Simulation summary

| compound | symmetry | theory | theoretical band gap [eV] |
|---|---|---|---|
| ZnGa2TeSe3 | No. 1 | HSE06 | 2.2 |
| Cs2WO4 | No. 62 | r2SCAN | 5.5 |